First-principles data

crystal & space group & method & remark & result \\
\hline
Ce5N8Y3 & R-3m & r2SCAN meta-GGA & - & mean Bader atomic volume of cerium 17.8 Å³; mean Bader atomic volume of yttrium 13.6 Å³; mean Bader atomic volume of nitrogen 15.3 Å³ \\
AgGa5Sc6 & Cmmm & r2SCAN meta-GGA & metallic, and in good metals electrons carry most of the heat & Pugh's ratio B/G 2.22; vl 5.08 km s⁻¹; S-wave velocity VS 2.70 km s⁻¹; mean acoustic wave velocity 3.01 km s⁻¹; Debye temperature 337 K; minimum lattice thermal conductivity 0.82 W/m-K \\
AcNa2NpO6 & P2_1/c & r2SCAN meta-GGA & - & Vzz(Na) -0.88 ×10²¹ V/m²; η of the EFG at Na 0.31; absolute value of eQV_zz/h at the sodium nucleus 2.22 MHz; highest nuclear quadrupole resonance frequency of sodium 1.13 MHz; Vzz(Ac) -29.1 ×10²¹ V/m²; η of the EFG at Ac 0.70 \\
Ba2AlBiAs & P21/m & r2SCAN+rVV10 & - & NN Al–As separation 2.36 angstrom; NN Al–Bi separation 2.79 angstrom; NN Ba–As separation 3.13 angstrom \\